Calculated properties

La6PtO12 (#148)
functional: DFT-r2SCAN
valence band edge splitting ΔEv between spin channels: 0.17 eV
conduction band edge splitting ΔEc between spin channels: 2.62 eV

NaAgZr2F11 (P-1)
functional: DFT-r2SCAN
valence band edge splitting ΔEv between spin channels: 0.21 eV
conduction band edge splitting ΔEc between spin channels: 4.28 eV

TlV(SO4)2 (#147)
functional: r2SCAN+U
valence band edge splitting ΔEv between spin channels: 1.25 eV
conduction band edge splitting ΔEc between spin channels: 1.30 eV

Fr3MoF7 (#127)
functional: r2SCAN+U
valence band edge splitting ΔEv between spin channels: 0.81 eV
conduction band edge splitting ΔEc between spin channels: 1.06 eV